amorphous InGaZnO_x (In/Ga/Zn molar ratio 2/1/1), 14 O atoms (those within 4 Å of the defect) at an O vacancy holding one H (charge -1; as H on metal; the missing O was bonded to 3 In and 1 Zn; nearest metals In at 2.0 Å, In at 2.1 Å, Zn at 2.3 Å, In at 2.5 Å and Zn at 3.3 Å) by r²SCAN (remark: not checked against measurements; a learned potential made the glass; it may ionize in a larger cell; metals trap two of the electrons, and in HSE06 such forms are almost never as stable as charge +1; includes a lasting rearrangement of the glass; without the cell's charged background, about 0.2 eV higher per unit of positive charge) → initial-state contribution to the mean oxygen 1s binding-energy shift from the same atoms in the absence of the defect -0.15 eV